Formula	System	Theory	Remark	Nuclear quadrupole coupling constant C_Q of ⁷¹Ga [MHz]	Quadrupolar asymmetry parameter η_Q
InGaZnO4 quenched into the amorphous state at 270 K ps⁻¹	Ga atom (bonded to 4 O; 3.81 Å from the defect) at an O vacancy holding one H (charge +1; as H on metal; the missing O was bonded to 2 In and 2 Ga; nearest metals Ga at 1.8 Å, In at 2.1 Å, Ga at 2.3 Å, In at 2.5 Å and In at 3.6 Å)	r2SCAN	such values missed their lab check; a learned potential made the glass	19.1	0.46